Ti5Ga3 in I4/mcm, No. 140 by HSE06 -> total magnetic moment per atom 0.44 μB/atom
SrMnSb2 in P4/nmm, No. 129, (100)-oriented surface, slab thickness = 6.5 Å by SCAN+rVV10 (remark: not the ground state) -> work function φ 3.53 eV
In7P4As3 in R3m, Cd substituting for In (site 1 of 7), 1 in 21 by PBEsol (remark: doubtful: it relaxed to a cell whose proportions differ from the given one's by over 8%) -> computed E_LUMO − E_HOMO 0.000 eV
TiPd in P21/m, (010) surface, 13.6 Å film by r2SCAN -> specific surface energy 1.94 J/m²
rutile (titanium(IV) oxide), yttrium substituting for titanium, 1 of 8 replaced by r2SCAN (remark: doubtful) -> substitutional energy 1.84 eV
Nb4InGaB2 in P-6m2, No. 187, neutral antisite gallium on the indium sublattice, cell size N_atoms = 32 by r2SCAN -> DOS near E_F (about ±0.4 eV) 0.308 states/eV per atom
CaHfO3 in Imma, neutral Ca vacancy, 30-atom cell, from the pure elements by PBEsol -> formation energy 9.30 eV
AlB2-type scandium diboride in P6/mmm, No. 191, lead substituting for scandium, 1 of 8 replaced by BEEF-vdW -> DOS near E_F (about ±0.4 eV) 0.316 states/eV per atom